Calculated properties

transition-state theory on rev-vdW-DF2//r2SCAN+rVV10 gives bis(cyclopentadienyl)cobalt adsorbed on a-SiO₂ (4.1 OH/nm²) (1.45 nm² cell) (remark: not checked against measurements; one patch of a glass that a learned potential made; the slab has a lower form) a Arrhenius activation energy of molecular desorption (250 °C) of 0.69 eV, a log10 of the rate constant of molecular desorption in s⁻¹ (150 °C) of 8.8, a log10 of the rate constant of molecular desorption in s⁻¹ (250 °C) of 10.4, a log10 of the rate constant of molecular desorption in s⁻¹ (350 °C) of 11.4 and a log10 of the rate constant of molecular desorption in s⁻¹ (450 °C) of 12.2.
rev-vdW-DF2 gives loss of one H atom from adsorbed CH₂OH to the surface, forming CHOH* and H*, on Si-terminated WSi₂(112) in the tetragonal phase a C-H distance in the transition state (breaking bond) of 1.91 Å, a magnitude of the transition state's imaginary frequency (rigid slab) of 577 cm-1, a net Bader charge on the adsorbate in the transition state of -0.96 e and a zero-point correction to the forward barrier of -0.18 eV.
ωB97M-V//ωB97X-D3(BJ) predicts that the reaction of WCl₅ with N₂H₄ to form W(NH₂NH)Cl₄ and HCl in the gas phase (remark: this method missed its lab check on activation energies; a lower saddle may exist; a far lower saddle may exist; strong spin-orbit coupling is left out) has a transition-state enthalpy at 298 K (relative to the separated reactants, doublet path, step 2 of 2) of -49.8 kJ/mol.
rev-vdW-DF2 predicts that C2/IrSi(011), Si-terminated, axes b < a < c has a shortest bond from adsorbate C to surface Ir of 1.96 Å, a shortest bond from adsorbate C to surface Si of 1.84 Å and a C-C bond length within the adsorbate of 1.28 Å.
PBEsol ΔSCF on r2SCAN+rVV10 geometries predicts that a surface O atom (bonded to 2 Hf, and to C of the adsorbate; 0.9 Å below the adsorbate-free surface's top heavy atom) beside intact adsorbed MeCHO on hydroxyl-covered monoclinic HfO₂(1̄11) with OH densities of 2.3 nm⁻² (terminal) and 2.3 nm⁻² (bridging) (coverage 0.76 per nm²) (remark: its lab check passed, but had no case like this; a bond of the surface opens) has a core-level O 1s binding energy (from the vacuum level of the adsorbate-free surface, calibrated to one measured line) of 536.47 eV and a core-level O 1s binding-energy shift (relative to the substrate's own line) of 1.13 eV.
PBE0-D3(BJ)//ωB97X-D3(BJ) gives the gas-phase dissociation AlMe(AsH3) → Al(AsH3) + CH3 (remark: not checked against measurements) a bond dissociation energy at 0 K of 2.74 eV.
RPBE predicts that interstitial fluorine at the commensurate interface between Ru(0001) and silicon-terminated CoSi₂(111) (one solute atom per 0.86 nm², matched at 7:13 surface cells, rotated by 5.2°, Ru strained by 2% and 2%) (remark: the same calculation in r2SCAN missed its lab check; an idealized interface, with no sites tried inside the Ru; the conductor would break within itself first) has a Rice-Wang change in the work of separation per solute atom (negative if embrittling) (solute on the CoSi2 fracture surface) of -3.16 eV.
TASK gives V_O near the interfaces of a HfO₂/SiO₂ bilayer on Si(001) (0.1 Å into the amorphous SiO2 from interface 1, the upper (001) face of Si against SiO2, at a site bonded to 2 Si) (remark: one site in one model; the same calculation in HSE06 missed its lab check) an effective correlation energy U (charge -1) of -1.93 eV.
r2SCAN+rVV10 predicts that Pca2₁ ZrO₂ with 3.12% Sr on cation sites, compensated by vacancies on 1.56% of O sites ((111) film at 0% biaxial strain, one quasi-random Zr31SrO63 cell, uniform polarization reversal through the tetragonal structure) has a mean travel of the anions relative to the cations of 0.529 Å and an effective charge of an anion over its travel of -1.98 e.
ωB97M-V//ωB97X-D3(BJ) predicts that the gas-phase dissociation GeMe2F⁻ → GeMeF⁻ + CH3 (remark: not checked against measurements) has a dissociation energy at 0 K of 2.77 eV.
LAK on r2SCAN geometries predicts that an O atom (bonded to 1 In and 2 Ga; 3.94 Å from the defect) at an O vacancy holding two H (charge 0; as two H on metals; the missing O was bonded to 1 In, 2 Ga and 1 Zn; nearest metals Zn at 1.9 Å, Ga at 2.0 Å, In at 2.2 Å, Ga at 3.0 Å and Ga at 3.2 Å) in In-Ga-Zn oxide (amorphous, 1:2:1 metal atomic ratio) (remark: such values missed their lab check; a learned potential made the glass; includes a lasting rearrangement of the glass) has a quadrupole coupling C_Q of ¹⁷O of 4.94 MHz.
r2SCAN gives wurtzite Al0.67Sc0.33N with Y on 8.33% of the cation sites ((0001) film at -1% biaxial strain, one quasi-random Al28Sc16Y4N48 cell) (remark: the same calculation in r2SCAN+rVV10 missed its lab check) an electromechanical coupling kt² of 15.9 %.
rev-vdW-DF2 gives cyclo[CH(SiCl₂)CHCHCHCH]* → cyclo[CH(SiCl)CHCHCHCH]* + Cl* on C54-type TiSi₂(111) with Si termination (remark: this method missed its lab check) an activation barrier from the adsorbed reactant of 0.15 eV.
HISS gives Se on the N site in beta-Si₃N₄ (on the N site with 3 Si neighbours at a mean 1.73 Å, net spin 0 μB at charge +1 and 1 μB at charge 0, in a metastable form at charge +1) (remark: one charge is never the lowest (negative U); such values missed their lab check) a relaxation energy (charge +1, from the geometry of charge 0) of 2.69 eV.
r2SCAN+rVV10 predicts that the reaction Cl* + H* → HCl(g) (recombinative desorption) with one atom from each of two neighbouring top atoms that aren't dimerised (GeH-Cl and GeH-H) on otherwise H-covered Ge(001)-2×1 under −1.5% in-plane strain (2.48 nm² cell) has a zero-point correction to the activation barrier of -0.13 eV and a zero-point correction to the reaction energy (to the separated products) of -0.06 eV.
B3LYP-D4/C-PCM gives the aqueous cleavage of the P-O bond of [P(O)(OH)2-OP(O)2(OH)]⁻ by water (3 further explicit waters, in pure water, direct path with no adduct) (remark: this method missed its lab check) a Gibbs energy rise at 25 °C (between the two points that set ωB97M-V's barrier) of 110.4 kJ/mol.
harmonic transition-state theory on RPBE//rev-vdW-DF2 predicts that CH₂CCHCCH₂* → CH₂CCHCCH* + H* on the Al-terminated θ-CuAl₂(001) surface has a log10 of the forward rate constant in s⁻¹ (200 °C) of 2.2, a log10 of the forward rate constant in s⁻¹ (300 °C) of 4.2, a log10 of the forward rate constant in s⁻¹ (400 °C) of 5.5 and a log10 of the backward rate constant in s⁻¹ (300 °C, per site at unit coverages) of 9.1.
r2SCAN-D4//ωB97X-D3(BJ) gives the gas-phase dissociative electron attachment e⁻ + C6F12O → (CF3)2CFCO⁻ (as loosely held pieces) + C2F5 (parent molecule: perfluoro(2-methyl-3-pentanone)) (remark: not checked against measurements) a thermochemical threshold energy at 0 K of 0.73 eV.
LDA predicts that wurtzite ZnO with Mg on 50% of the cation sites (stress-free, one quasi-random Zn24Mg24O48 cell) (remark: not checked against measurements) has a static permittivity perpendicular to c (at fixed strain) of 6.93 and a static permittivity along c (at fixed strain) of 7.97.
transition-state theory on r2SCAN+rVV10 predicts that the reaction [C2H3O2]* + WCl5 → Cl* + [C2H3O2]WCl4* at a full inhibitor layer of acetic acid (bound by AcOH → C2H3O2* + ½ H2; 7.4 per nm²), less one molecule per cell, on W (110), bare (1.48 nm² cell, gas at 10 Pa) (remark: not checked against measurements; a structure isn't fully relaxed; an upper limit; each molecule is taken to wait as the bound ion; from a constrained structure, not a true saddle; the adsorbed precursor is ionized, so this holds only at about one per cell; the final products' energy is unknown; the true top may be higher; with estimated vibrations) has a log10 of the net rate per site in s⁻¹, ignoring competing reactions (250 °C) of -8.9, a log10 of the net rate per site in s⁻¹, ignoring competing reactions (400 °C) of -6.8 and a log10 of the net rate per site in s⁻¹, ignoring competing reactions (550 °C) of -5.6.
harmonic transition-state theory on rev-vdW-DF2 gives the MoSi₂(101̄1) surface reaction SiICH₃* → SiCH₃* + I* (hexagonal crystal structure, Si-terminated slab) (remark: this method missed its lab check on barriers; the surface itself rearranges) a log10 of the backward rate constant in s⁻¹ (300 °C, per site at unit coverages) of 4.9.
PBEsol ΔSCF on r2SCAN+rVV10 geometries gives an N atom (in NH2; bonded to 2 H, and to 2 Mo of the surface) of the adsorbed product of the step NH3 → NH2* + H* (NH3 dissociates at a bond to H) on bare (110)-oriented molybdenum surface (coverage 0.89 per nm²) (remark: the product may have lower forms) a core-level N 1s binding energy (from the Fermi level, calibrated to one measured line) of 398.13 eV.
r2SCAN ΔSCF on r2SCAN+rVV10 geometries predicts that a surface Zr atom (bonded to 6 O, and to F of the adsorbate; 1.6 Å below the adsorbate-free surface's top heavy atom; one of 3 alike) beside reacted NF3 (split into NO (with O from the slab, with no bond to the surface) and 3 × F (on Zr)) on pristine monoclinic ZrO₂(1̄11) (coverage 0.75 per nm²) (remark: its lab check passed, but had no case like this; its calibration, in a metal, may not carry over; other products may be lower; less sure for a transition metal in a compound) has a core-level Zr 3d5/2 binding energy (from the vacuum level of the adsorbate-free surface, calibrated to one measured line) of 186.95 eV.
ωB97M-V//ωB97X-D3(BJ) gives gaseous nPrSH (name: 1-propanethiol) a vertical ionization energy of 9.19 eV and an adiabatic ionization energy of 9.08 eV.
B2GP-PLYP-D3(BJ)//ωB97X-D3(BJ) gives the gas-phase reaction e + PdOCl → PdCl + O⁺ + 2e (remark: not checked against measurements) a thermochemical threshold energy at 0 K of 16.02 eV.
harmonic transition-state theory on optB88-vdW//rev-vdW-DF2 gives the dissociation of adsorbed Pt(PF₃) into adsorbed Pt and PF₃ on the Si-terminated (011) surface of PtSi (lattice parameters b < a < c) (remark: the same calculation in rev-vdW-DF2 missed its lab check on barriers) a log10 of the forward rate constant in s⁻¹ (200 °C) of -2.0, a log10 of the forward rate constant in s⁻¹ (300 °C) of 0.7, a log10 of the forward rate constant in s⁻¹ (400 °C) of 2.6 and a log10 of the backward rate constant in s⁻¹ (300 °C, per site at unit coverages) of 13.1.
transition-state theory on r2SCAN+rVV10 predicts that the reaction SiMe2(nBu)(NMe2) → C8H20NSi* + H* (by C-H scission; SiMe2(nBu)(NMe2) = butyl(dimethylamino)dimethylsilane) on Cu (111), bare (1.48 nm² cell, gas at 10 Pa) (remark: this method missed its lab check on sticking probabilities; a lower path may exist; assumes that the H is carried off) has a log10 of the net rate per site in s⁻¹, ignoring competing reactions (150 °C) of -0.6, a log10 of the net rate per site in s⁻¹, ignoring competing reactions (250 °C) of -0.9, a log10 of the net rate per site in s⁻¹, ignoring competing reactions (350 °C) of -1.2 and a log10 of the net rate per site in s⁻¹, ignoring competing reactions (450 °C) of -1.5.
CCSD(T)//ωB97X-D3(BJ) gives the gas-phase ion-pair formation e⁻ + Zr(NMe2)(OH)2 → Zr(OH)2⁺ + NMe2⁻ + e⁻ (remark: not checked against measurements) a thermochemical threshold energy at 0 K of 9.81 eV.
HSE06 (partly with r2SCAN force constants) + T-matrix and Boltzmann transport gives the Na interstitial in zinc-blende Ge₀.₅Si₀.₅ [#216] (ordered model, charge +1, no free-carrier scattering, 1e20 defects/cm³) (remark: the same calculation in r2SCAN missed its lab check on dopants that give free carriers; the real, disordered material conducts heat much less well) a lattice thermal conductivity at 200 K of 130 W/(m K), a lattice thermal conductivity at 400 K of 68.9 W/(m K) and a lattice thermal conductivity at 600 K of 48.1 W/(m K).
r2SCAN predicts that an O atom (bonded to 2 In and 2 Zn; 2.70 Å from the defect) at interstitial H (charge -1; as H on metal; nearest metals Zn at 1.6 Å, Zn at 1.7 Å, Ga at 3.0 Å, In at 3.1 Å and Zn at 3.1 Å) in low-density a-InGaZnO₄ (ρ = 5.24 g/cm³) (remark: such values missed their lab check; a learned potential made the glass; usually not the lowest form at this charge; includes a lasting rearrangement of the glass) has a quadrupole coupling C_Q of ¹⁷O of -1.62 MHz and a field-gradient asymmetry η of 0.71.
r2SCAN+rVV10//rev-vdW-DF2 predicts that CH₃C adsorbed on δ-Ni₂Si(100) (b < a < c setting) with Ni termination (remark: the same calculation in rev-vdW-DF2 missed its lab check) has a formation energy (against CH4(g) and H2(g)) of 2.04 eV.
harmonic transition-state theory on RPBE//rev-vdW-DF2 predicts that CH₃CH₂CH₂CH_ads → CH₃CH₂CH₂C_ads + H_ads on silicon-terminated NbSi₂(101̄2) has a log10 of the forward rate constant in s⁻¹ (200 °C) of 7.4, a log10 of the forward rate constant in s⁻¹ (300 °C) of 8.4, a log10 of the forward rate constant in s⁻¹ (400 °C) of 9.1 and a log10 of the backward rate constant in s⁻¹ (300 °C, per site at unit coverages) of 5.5.